CdMgO6Zn4 in P3, trigonal, +3% biaxial strain in the (0001) plane, other dimensions held
functional: vdW-DF-C09
theoretical band gap: 0.91 eV

Al2As2Bi2GaIn in Cm, monoclinic, on the lattice of InAl2GaAs2Sb2
functional: B3LYP
theoretical band gap: 0.71 eV

RhV in P4/mmm, tetragonal, +2% uniaxial strain along [100], other dimensions held
functional: DFT (PBEsol)
theoretical band gap: 0.00 eV

AlFe14Sn in Cmmm, orthorhombic
functional: hybrid DFT (HSE06)
theoretical band gap: 0.00 eV

C3GaTi4 MAX phase
functional: BEEF-vdW
theoretical band gap: 0.00 eV

aluminium monoxycarbide (Al2CO) in R-3m, rhombohedral
functional: hybrid DFT (HSE06)
theoretical band gap: 1.77 eV

Bi3Ca7O2 in I4/mmm, tetragonal, +0.8% biaxial strain in the (001) plane
functional: DFT (r2SCAN)
theoretical band gap: 0.00 eV

C20H20S2 in P-1, triclinic, at 1 GPa
functional: evGW0@r2SCAN
theoretical band gap: 4.57 eV